Simulation summary

ordered Mg0.25Cd0.5Hg0.25S (#156) | DFT-PBEsol | electron effective mass: 0.11 m_e
NaF5 (#141) | GW (G0W0 from r2SCAN) | computed band gap: 2.26 eV
AlCu3Pt4 (#139) | DFT-r2SCAN | bulk modulus: 214 GPa
Pb3SnSe2Te2 (P4/mmm) | BLYP | formation energy: -0.51 eV/atom
PdFe7 (#47) | DFT-r2SCAN | magnetic moment: 2.47 μB/atom
Si3GeSn2 (#156) | MACE-MPA-0 (machine-learned potential) | shear modulus (Hill average): 25.89 GPa | Young's modulus (Hill average): 68.20 GPa | elastic constant C11: 87.68 GPa | elastic constant C12: 42.05 GPa | elastic constant C13: 44.31 GPa | elastic constant C33: 132.6 GPa
YbMnIn5 (P4/mmm) | LAK (remark: 4f levels left out) | computed band gap: 0.00 eV
Sr2NiI (P21/m) | DFT-HSE06 | computed band gap: 0.00 eV
Pd12Hf2TiSc (#139) | DFT-HSE06 | computed band gap: 0.00 eV
CdSn3S4 (#221), under biaxial strain of -2.4% in the (001) plane | MACE-MPA-0 (machine-learned potential) | energy relative to the unstrained cell: 10.88 meV/atom | mean in-plane stress, positive in tension: -3.187 GPa
Cu2Nb5 (#139) | DFT (LDA) | density of states within about 0.2 eV of the Fermi level: 0.971 states/eV per atom
NbCr2TiO8 (#21), at p = 1.5 GPa | vdW-DF-cx | magnetic moment: 0.42 μB/atom
Ni3PtBa2 (#166), [0001] axis strained by +2%, remaining dimensions unchanged | DFT-PBEsol | density of states within about 0.2 eV of the Fermi level: 0.533 states/eV per atom | energy relative to the unstrained cell: 3.155 meV/atom | uniaxial stress, positive in tension: 2.646 GPa
TiRhPdGa (F-43m), on the lattice of MnRhPdGa | OFR2 | density of states within about 0.2 eV of the Fermi level: 0.796 states/eV per atom | mean Fermi velocity: 2.863 10⁵ m/s
RbK3Ga4H4 (Pm) | DFT-HSE06 | computed band gap: 0.00 eV
MoAg2MgSe4 (#82) | HSE12s (remark: not the ground state) | magnetic moment: 0.25 μB/atom
VWO4 (Pmc21), on the lattice of TiVO4 | DFT-HSE06 | computed band gap: 0.00 eV
ordered BiSI0.5Cl0.5 (#156) | r2SCAN-L (remark: doubtful: it includes the strain energy of another functional's geometry) | formation energy: -0.65 eV/atom
ordered Mg0.25Cd0.75Te (#7) | vdW-DF-C09 (remark: doubtful: it includes the strain energy of another functional's geometry) | energy relative to the I-42m order: -0.386 meV/atom
Fe2CrCSn (#123), +2% (001) biaxial strain, out-of-plane dimension fixed | rVV10 | energy relative to the unstrained cell: 12.19 meV/atom | mean in-plane stress, positive in tension: 7.920 GPa
AlScZnSeTe3 (#1) | MACE-MPA-0 (machine-learned potential) | bulk modulus: 27 GPa
Pt4ScLa3 (#123), at the lattice parameters of Ca3ScPt4 | SevenNet-0 (machine-learned potential) | bulk modulus: 135 GPa
Ni3CoMn6 (#99) | DFT-PBEsol (remark: doubtful) | density of states within about 0.2 eV of the Fermi level: 1.340 states/eV per atom | spin polarisation near the Fermi level: 33.83 % | largest spin moment on one atom: 1.404 μB
Ti5CrMn6 (Immm), +3% uniaxial strain along [010], other dimensions held | DFT-PBEsol | density of states within about 0.4 eV of the Fermi level: 0.984 states/eV per atom | energy relative to the unstrained cell: 12.52 meV/atom | uniaxial stress, positive in tension: 10.57 GPa
ordered Na0.5Li0.5ScS2 (#156), at p = 4 GPa | DFT-HSE06 | computed band gap: 2.37 eV
cinnabar-type mercuric telluride | rev-vdW-DF2 | computed band gap: 0.42 eV [experiment: HgTe (zincblende, F-43m): band gap = 0.0 eV (298 K, zero-gap, direct)]
Zr2Ti2MoC4 (Cm), -4.5% biaxial strain in the (001) plane | DFT-r2SCAN | density of states within about 0.2 eV of the Fermi level: 0.427 states/eV per atom | energy relative to the unstrained cell: 84.14 meV/atom | mean in-plane stress, positive in tension: -25.34 GPa
Al4GaInSe6 (#8), under +1.12% shear between [010] and [001] | HSE06+D3 | computed smallest direct gap: 2.520 eV | energy relative to the unstrained cell: 0.079 meV/atom | shear stress: 0.094 GPa
ordered Cd0.25Mg0.75S0.625Te0.375 (#156) | DFT-r2SCAN | hole mass (harmonic mean over directions): 0.384 m_e
TiTa2Ge6 (C222), +2.4% uniaxial strain along [001] | DFT-r2SCAN | volume: 16.1 Å³/atom
C11H15CuCl2N2O2 (#1), at p = 4 GPa | HSE06+D3(BJ) (remark: doubtful) | electron effective mass: 3.64 m_e
SrCdS2O8 (R-3) | DFT-HSE06 (remark: doubtful: it includes the strain energy of another functional's geometry) | formation energy: -1.92 eV/atom